First-principles data

According to r²SCAN molecular dynamics, the recoil ejection of AlCl from the surface of initially bare Al(111), then modified (added Cl: 14.5 per nm²) (kick along the outward normal to the group fragment of 1 Al and 1 Cl as a whole with ligands that it shared with its neighbours, which has 8 Al-Al and 1 Cl-Al bonds to the surface and whose Al lies 5.68 Å below the highest atom, 0.83 nm² cell at 0 K) (remark: not checked against measurements) has an estimated outward kinetic energy of the ejected Al4Cl10 after a recoil of 11.31 eV of 0.18 eV.